Task: estimate the r²SCAN result for Ba2InGa7 (P-4m2).
Answer: Vzz at the Ba nucleus 4.11 ×10²¹ V/m², EFG asymmetry parameter η at the Ba site 0.09, absolute value of eQV_zz/h at the barium nucleus 23.4 MHz, maximum barium nuclear quadrupole resonance (NQR) frequency 11.7 MHz, Vzz at the In nucleus -10.3 ×10²¹ V/m² and EFG asymmetry parameter η at the In site 0.00

Q: What does r2SCAN+U give for MgFe2O4 (Fd-3m)?
A: The Vzz at the O nucleus is -0.66 ×10²¹ V/m², the EFG asymmetry parameter η at the O site is 0.48, the absolute value of eQV_zz/h at the oxygen nucleus is 0.410 MHz and the maximum oxygen nuclear quadrupole resonance (NQR) frequency is 0.118 MHz.